Computed values

crystal	symmetry	case	method	result	experiment
scandium rhodium copper boride (Sc2Rh4Cu2B)	I4/mmm	Sc_Rh (q = 0) defect, 36-atom cell, from the pure elements	r2SCAN+rVV10	defect formation enthalpy ΔH_f 1.29 eV	-
Br1 Cl1 H1 Tl1	Cm	(010) surface, 12.5 Å film	HSE06	ionization potential (IP) 6.56 eV	-
ZnTiF6	R-3	-	r2SCAN	calculated E_g 4.63 eV	-
HfPt2Ag intermetallic	P4/mmm	C_i (q = 0) defect, 32-atom cell	r2SCAN+rVV10	near-Fermi-level density of states (DOS, window half-width ≈ 0.4 eV) 0.268 states/eV per atom	-
Sr5Ca2	C2/m	(010) surface, 8.7 Å film	HSE06	calculated E_g 0.00 eV	-
yttrium copper tungsten oxide (YCuW2O8)	P2/c	Ni_Cu defect, 1 in 4	PBEsol	net spin magnetic moment per cell 1 μB; largest on-site spin moment 0.920 μB	-
hafnium niobium carbide (HfNb5C4)	P-1	Hf_Nb (q = 0) defect (site 1 of 3), 30-atom cell	HSE06	near-Fermi-level density of states (DOS, window half-width ≈ 0.4 eV) 0.322 states/eV per atom	-
sodium ozonide	Imm2	(010) surface, 10.8 Å film	HSE06	near-Fermi-level density of states (DOS, window half-width ≈ 0.2 eV) 0.219 states/eV per atom	-
C1 F2 Y2	-	film, in (11-20) orientation,, about 7 Å thick (on the ordered crystal's own axes), with Bi for the outermost Y	HSEsol	ionization potential (IP) 4.10 eV	-
lanthanum oxide	C2/m	under -1% of biaxial strain in the (11-20) plane	HSE06@PBE	calculated largest spacing between adjacent energy levels near the Fermi level 5.539 eV; calculated energy of the lowest unoccupied state relative to the highest occupied state 5.539 eV	unstrained La2O3 (P-3m1): band gap 6.0 eV
TaCo2Ga	Fm-3m	(110) surface, 8.3 Å film	HSE06	near-Fermi-level density of states (DOS, window half-width ≈ 0.2 eV) 0.267 states/eV per atom; spin polarisation near the Fermi level 59.70 %; largest on-site spin moment 1.506 μB	-
BaSrPt2In4 intermetallic	P-1	-	SevenNet-l3i5 (machine-learned potential)	E_form -0.67 eV per atom	-